| Compound | Symmetry | System | Functional | E_surf [J m-2] |
|---|---|---|---|---|
| Au2Be | I4/mmm | (105) surface | r²SCAN | 1.02 |